Relaxed structures from a DFT study of these cases:
- bulk wurtzite Al0.67Sc0.33N; ordered alloy with zigzag chains of the rarer cation, stress-free
- bulk fcc Pt; stress-free
- a shorted capacitor of wurtzite Al0.67Sc0.33N (0001) between Pt(111) electrodes; 8 cation planes thick, ordered alloy with zigzag chains of the rarer cation, fcc Pt strained to fit the film, abrupt single-domain model

They can include metastable forms, forms that only their symmetry keeps from distorting, and reference structures, such as a clean host or a free molecule. Many lattices were held, and may come from another functional. Learned potentials proposed many of the starting structures, and made any amorphous part.

A periodic stack of film and electrode (14 Al, 3 Hf, 24 N, 20 Pt and 7 Sc atoms), relaxed in r2SCAN+rVV10 with its third lattice vector free:
68
Lattice="5.6364 0 0 -2.8182 4.9051 0 -1.4071 0.797 31.6306" pbc="T T T"
N 2.933 1.846 1.882
N 0.114 3.183 1.883
N 5.519 0.063 2.014
Sc 1.961 0.063 2.335
Al -0.921 1.731 2.442
Al 1.898 3.298 2.441
N -0.993 1.838 4.333
N 1.825 3.193 4.333
N -0.767 4.968 4.53
Sc -2.851 4.968 4.818
Al 2.863 1.743 4.904
Al 0.045 3.287 4.904
N 2.941 1.843 6.793
N 0.123 3.187 6.793
N -2.925 4.968 7.007
Sc -0.836 4.968 7.276
Al -0.919 1.746 7.373
Al 1.9 3.284 7.372
N -0.998 1.848 9.254
N 1.822 3.185 9.254
N -0.762 4.969 9.492
Sc -2.866 4.969 9.737
Al 2.869 1.758 9.848
Al 0.052 3.275 9.844
N 2.955 1.871 11.731
N 0.138 3.164 11.722
N -2.946 4.97 11.948
Sc -0.828 4.967 12.128
Al -0.916 1.755 12.332
Al 1.895 3.285 12.333
N -0.985 1.862 14.234
N 1.823 3.179 14.235
N -0.729 4.964 14.253
Sc -2.791 4.971 14.604
Al 2.854 1.701 14.747
Al 0.036 3.333 14.785
N 2.855 1.709 16.641
N 0.041 3.326 16.718
N -2.791 4.978 16.754
Hf -0.942 1.706 17.621
Hf 1.937 3.312 17.623
Hf -0.883 4.996 17.595
Pt 2.805 1.694 19.847
Pt 0.12 1.7 19.927
Pt -1.485 4.022 19.873
Pt 1.317 4.267 19.896
Pt 1.435 0.848 22.225
Pt 4.248 0.928 22.223
Pt 0.006 3.344 22.228
Pt 2.783 3.335 22.22
Pt -1.424 2.527 24.493
Pt 1.4 2.5 24.474
Pt -2.82 4.969 24.483
Pt 0.005 4.956 24.477
Pt 0.014 1.748 26.711
Pt 2.748 1.662 26.69
Pt 1.449 4.092 26.689
Pt -1.415 4.152 26.762
Pt 4.215 0.86 28.721
Pt 2.903 3.182 29.039
Pt 0.087 3.442 29.04
Pt 1.234 0.839 29.127
N -2.445 2.706 31.059
N 0.373 3.917 31.061
N 0.72 0.859 31.269
Sc -1.428 0.859 31.371
Al 1.448 2.531 31.624
Al -1.372 4.092 31.627

A periodic stack of film and electrode (14 Al, 3 Hf, 24 N, 20 Pt and 7 Sc atoms), relaxed in r2SCAN+rVV10 with its third lattice vector free:
68
Lattice="5.6364 0 0 -2.8182 4.9051 0 2.8075 0.1392 32.719" pbc="T T T"
N 3.047 1.817 1.828
N 0.232 3.119 1.813
Sc 2.005 0.013 2.417
N 5.625 0.015 2.453
Al 4.82 1.68 2.527
Al 1.998 3.257 2.529
N 4.659 1.86 4.388
N 1.839 3.08 4.39
N -0.674 4.921 4.578
Sc 2.826 4.922 4.78
Al 2.909 1.696 5.011
Al 0.091 3.243 5.014
N 2.979 1.797 6.885
N 0.161 3.14 6.887
N 2.747 4.921 7.048
Sc -0.814 4.921 7.355
Al 4.761 1.687 7.457
Al 1.944 3.249 7.457
N 4.684 1.795 9.344
N 1.866 3.141 9.344
N -0.723 4.92 9.553
Sc 2.823 4.92 9.833
Al 2.908 1.699 9.929
Al 0.089 3.236 9.929
N 2.987 1.801 11.815
N 0.169 3.132 11.815
N 2.748 4.919 12.024
Sc -0.793 4.919 12.282
Al 4.761 1.696 12.405
Al 1.943 3.236 12.404
N 4.687 1.795 14.291
N 1.869 3.136 14.29
N -0.716 4.918 14.469
Sc 2.837 4.918 14.759
Al 2.906 1.689 14.872
Al 0.088 3.242 14.871
N 2.981 1.794 16.755
N 0.163 3.137 16.755
N 2.728 4.918 16.969
Sc -0.796 4.918 17.331
Al 4.756 1.698 17.366
Al 1.938 3.232 17.369
Pt 2.976 4.92 19.644
Pt 4.405 2.464 19.748
Pt 1.588 2.476 19.752
Pt 0.183 4.924 19.817
Pt 5.783 1.635 22.022
Pt 4.366 4.114 22.02
Pt 2.975 1.659 22.053
Pt 1.587 4.097 22.051
Pt 7.2 0.855 24.248
Pt 5.786 3.303 24.227
Pt 4.383 0.836 24.264
Pt 2.986 3.3 24.276
Pt 1.568 2.503 26.463
Pt 4.404 2.498 26.458
Pt 0.164 4.956 26.474
Pt 2.988 4.957 26.469
Pt 2.989 1.722 28.741
Pt 5.802 1.696 28.73
Pt 1.585 4.14 28.763
Pt 4.378 4.145 28.753
Hf 3.07 0.149 31.049
N 4.899 3.482 31.834
N 2.08 1.711 31.863
N 4.728 0.155 32.261
Hf 5.827 1.826 32.496
Hf 3.008 3.383 32.477
